non-crystalline In–Ga–Zn oxide with [In]:[Ga]:[Zn] = 2:3:1, Ga atom (bonded to 4 O; to 5 O without the defect; 2.56 Å from the defect) at an O vacancy (charge +2; the missing O was bonded to 3 In and 1 Ga; nearest metals In at 2.4 Å, In at 2.4 Å, In at 2.5 Å, Ga at 2.6 Å and Ga at 2.6 Å) by r²SCAN (remark: not checked against measurements; a learned potential made the glass; includes a lasting rearrangement of the glass; without the cell's charged background, about 0.2 eV higher per unit of positive charge; with the core hole its sign may differ) => initial-state Ga 1s core-level binding energy shift relative to the Ga average in the defect-free film -0.01 eV, initial-state Ga 1s core-level binding energy shift relative to the same atom in the defect-free structure 0.07 eV
Si(100)-(2×1), with one Cl on each dimer atom, etch step (*Si)2(*SiCl)SiCl + CF3(g) → (*Si)(*SiCl)SiCl(CF3) + *Si• (CF3• breaking the Si-Si back bond), 1.18 nm² cell by transition-state theory on r²SCAN+rVV10 (remark: this method missed its lab check on barriers; a higher saddle may lie on the way; a lower path may exist; semilocal DFT tends to lower or remove radicals' barriers) => log10 of the reaction rate per free site in s⁻¹ from the gas phase at 1 Torr and 25 °C -12.0, log10 of the reaction rate per free site in s⁻¹ from the gas phase at 1 Torr and 250 °C -6.4, log10 of the reaction rate per free site in s⁻¹ from the gas phase at 1 Torr and 600 °C -3.3, log10 of the rate constant in s⁻¹ for passage from the adsorbed state through the TS at 25 °C -3.4